DFT results

compound & symmetry & case & method & remark & result \\
\hline
(100) cadmium(II) telluride surface & F-43m, No. 216 & 19.7 Å slab, relaxed in the 1×1 cell, cut between atomic planes 1.64 Å apart, with Te outermost on one side and Cd on the other, on the side cut with Te outermost, for the outermost Te atom & r²SCAN & the clean faces are a reconstruction, which may need heat to form; may depend on the slab's thickness & outward displacement from the bulk site 0.03 Å; lateral displacement from the bulk site 0.00 Å; Bader charge -0.31 e; shortest Te-Cd distance 2.813 Å; atomic magnetic moment 0.43 μB \\
nickel disilicide & - & open ledge with line direction [11-2] on the (111)-oriented surface, fluorite structure, unreconstructed, terrace ending in a whole Si-Ni-Si layer, one layer high, from the vicinal (597) surface with terraces 13.3 Å wide, second lowest-energy edge termination in PBEsol at midway chemical potentials, whose least coordinated atom is Si with 5 neighbours, with 1 more Si atom per period than the crystal and its terraces would have, for the Si atom with 7 neighbours within 2.80 Å & GGA-PBEsol & - & outward displacement from the bulk site (normal to the vicinal surface) 0.02 Å; mean change in its bond lengths from the bulk -0.6 % \\
(110) tantalum trialuminide surface & I4/mmm, No. 139 & D022 structure, 16.3 Å slab, relaxed in the 1×1 cell, cut between atomic planes 1.36 Å apart, with Al outermost on one side and Ta and Al on the other, on the side cut with Ta and Al outermost, for the Ta atom 0.23 Å below the outermost atom & r²SCAN & - & outward displacement from the bulk site -0.14 Å; lateral displacement from the bulk site 0.00 Å; Bader charge -1.80 e; shortest Ta-Al distance 2.596 Å \\
(100) vanadium(IV) carbide surface & Fm-3m, No. 225 & 16.6 Å slab, relaxed in the 1×1 cell, cut between atomic planes 2.07 Å apart, with V and C outermost on both sides, for the C atom 2.09 Å below the outermost atom & r²SCAN & - & outward displacement from the bulk site 0.01 Å; lateral displacement from the bulk site 0.00 Å; Bader charge -1.62 e; shortest C-V distance 1.918 Å \\